Calculated properties

[HSE06 + SOC] orthorhombic BaTeS2 [Imm2], mobile electrons: Seebeck coefficient at 300 K (doping 1e+18 per cm³) = -535 μV/K, Seebeck coefficient at 300 K (doping 1e+19 per cm³) = -339 μV/K, Seebeck coefficient at 300 K (doping 1e+20 per cm³) = -164 μV/K, Seebeck coefficient at 300 K (doping 1e+21 per cm³) = -66 μV/K
[r²SCAN and r²SCAN+rVV10] orthorhombic BaZnSnS4 [Fdd2]: largest Pockels coefficient = 2.29 pm/V, largest n3r = 24.3 pm/V, largest n3r over the permittivity along the field = 3.24 pm/V
[r2SCAN] Y4FeGa12 [Im-3m]: vibrational free energy (50 K) = 26 meV/atom, vibrational free energy (100 K) = 22 meV/atom, vibrational free energy (200 K) = 1 meV/atom, vibrational free energy (298 K) = -32 meV/atom, vibrational free energy (600 K) = -174 meV/atom, vibrational free energy (1000 K) = -424 meV/atom
[r2SCAN] cubic V3Sn [Pm-3n]: nearest neighbours (V–V) = 2.51 Å, nearest neighbours (V–Sn) = 2.81 Å